the gas-phase oxidative addition Cu(hfac) + N2H4 → Cu(hfac)(NH2)2 (hfac: hexafluoroacetylacetonate) was studied in ωB97X-D3(BJ), where its N–N distance of the broken bond in the product equals 2.51 angstrom, its MBO of the cleaved N–N bond in the product equals 0.15, its length of the shorter newly formed Cu–N bond in the product equals 1.82 angstrom, its Mayer bond index of the shorter new Cu–N bond in the product equals 0.97, its length of the longer newly formed Cu–N bond in the product equals 1.83 angstrom and its product-state Mayer bond order of the longer Cu-N bond formed equals 0.97.